- Ba$_{2}$FLiO$_{2}$ [R$\bar{3}$m, #166]: SevenNet-0 (machine-learned potential) bulk modulus 46 GPa